First-principles data

[r²SCAN] tetragonal B₄C₃Ni₄Y₃ [#139]: mean atoms-in-molecules (AIM) basin volume for Y = 13.2 Å³, mean atoms-in-molecules (AIM) basin volume for Ni = 12.0 Å³, mean atoms-in-molecules (AIM) basin volume for B = 6.6 Å³, mean atoms-in-molecules (AIM) basin volume for C = 15.6 Å³
[r²SCAN] monoclinic CuPd₂Y₈ [#12]: mean atoms-in-molecules (AIM) basin volume for Y = 22.1 Å³, mean atoms-in-molecules (AIM) basin volume for Pd = 38.8 Å³, mean atoms-in-molecules (AIM) basin volume for Cu = 37.7 Å³
[r²SCAN+rVV10] orthorhombic AgLa₃N [#63]: mean atoms-in-molecules (AIM) basin volume for La = 26.3 Å³, mean atoms-in-molecules (AIM) basin volume for Ag = 34.6 Å³, mean atoms-in-molecules (AIM) basin volume for N = 15.3 Å³
[r²SCAN] cubic F₃HNa₄ [#221]: mean atoms-in-molecules (AIM) basin volume for Na = 8.2 Å³, mean atoms-in-molecules (AIM) basin volume for H = 15.5 Å³, mean atoms-in-molecules (AIM) basin volume for F = 16.9 Å³
[r²SCAN] orthorhombic Cu₄PdPt [#63]: mean atoms-in-molecules (AIM) basin volume for Pd = 15.2 Å³, mean atoms-in-molecules (AIM) basin volume for Pt = 17.6 Å³, mean atoms-in-molecules (AIM) basin volume for Cu = 10.9 Å³
[r²SCAN+rVV10] C4H7N3O4S [P21/c]: mean atoms-in-molecules (AIM) basin volume for C = 8.6 Å³, mean atoms-in-molecules (AIM) basin volume for H = 3.6 Å³, mean atoms-in-molecules (AIM) basin volume for O = 16.6 Å³, mean atoms-in-molecules (AIM) basin volume for N = 14.4 Å³, mean atoms-in-molecules (AIM) basin volume for S = 3.6 Å³
[r²SCAN] rhombohedral Al₂Pt₄YZn [#166]: mean atoms-in-molecules (AIM) basin volume for Y = 15.0 Å³, mean atoms-in-molecules (AIM) basin volume for Pt = 24.5 Å³, mean atoms-in-molecules (AIM) basin volume for Zn = 9.4 Å³, mean atoms-in-molecules (AIM) basin volume for Al = 5.9 Å³
[r²SCAN+rVV10] monoclinic Rb₂S₃Si [#12]: mean atoms-in-molecules (AIM) basin volume for Rb = 28.5 Å³, mean atoms-in-molecules (AIM) basin volume for Si = 6.0 Å³, mean atoms-in-molecules (AIM) basin volume for S = 36.9 Å³
[r²SCAN] orthorhombic CuSSmTe [#61]: mean atoms-in-molecules (AIM) basin volume for Sm = 18.4 Å³, mean atoms-in-molecules (AIM) basin volume for Cu = 14.8 Å³, mean atoms-in-molecules (AIM) basin volume for Te = 32.8 Å³, mean atoms-in-molecules (AIM) basin volume for S = 25.0 Å³
[r²SCAN] trigonal IrLa₆Rh [#163]: mean atoms-in-molecules (AIM) basin volume for La = 35.2 Å³, mean atoms-in-molecules (AIM) basin volume for Rh = 34.9 Å³, mean atoms-in-molecules (AIM) basin volume for Ir = 37.2 Å³
[r²SCAN] rhombohedral Ag₆F₈Zn [#148]: mean atoms-in-molecules (AIM) basin volume for Ag = 17.2 Å³, mean atoms-in-molecules (AIM) basin volume for Zn = 8.1 Å³, mean atoms-in-molecules (AIM) basin volume for F = 11.8 Å³
[r²SCAN] rhombohedral Bi₂PtS [#166]: mean atoms-in-molecules (AIM) basin volume for Pt = 24.8 Å³, mean atoms-in-molecules (AIM) basin volume for Bi = 23.1 Å³, mean atoms-in-molecules (AIM) basin volume for S = 25.1 Å³
[r²SCAN] tetragonal CuHf₄In [#123]: mean atoms-in-molecules (AIM) basin volume for Hf = 19.2 Å³, mean atoms-in-molecules (AIM) basin volume for Cu = 18.8 Å³, mean atoms-in-molecules (AIM) basin volume for In = 26.3 Å³
[r²SCAN] Ac2H2TeSe [P-3m1]: mean atoms-in-molecules (AIM) basin volume for Ac = 24.6 Å³, mean atoms-in-molecules (AIM) basin volume for H = 10.0 Å³, mean atoms-in-molecules (AIM) basin volume for Te = 40.6 Å³, mean atoms-in-molecules (AIM) basin volume for Se = 33.2 Å³
[r²SCAN] tetragonal Ba₂BrClH₂ [#99]: mean atoms-in-molecules (AIM) basin volume for Ba = 26.6 Å³, mean atoms-in-molecules (AIM) basin volume for H = 12.3 Å³, mean atoms-in-molecules (AIM) basin volume for Br = 36.4 Å³, mean atoms-in-molecules (AIM) basin volume for Cl = 32.8 Å³
[r²SCAN] orthorhombic AlZn₂Zr₃ [#65]: mean atoms-in-molecules (AIM) basin volume for Zr = 17.2 Å³, mean atoms-in-molecules (AIM) basin volume for Zn = 19.6 Å³, mean atoms-in-molecules (AIM) basin volume for Al = 21.4 Å³